Simulation summary

| Compound | Case | Method | Remark | Band position (harmonic approximation) [cm-1] |
|---|---|---|---|---|
| α-cristobalite SiO2(101) with 4.9 single silanols per nm² | band of the torsion of OH bonded to Hf (one mode per cell) at the reacting site after the step Hf-O-H* + SiMe3(NMe2) → Hf-O-SiMe3* + HNMe2 (earlier: HfCl4 binds at O-H and loses Cl as HCl, then H2O replaces the grafted group's Cl with OH, releasing HCl (three times)), 1.6 nm² cell | PBEsol | such values missed their lab check in r2SCAN+rVV10; another conformer than in r2SCAN+rVV10; the product may have lower forms; less sure, as it couples to atoms that were held | 437 |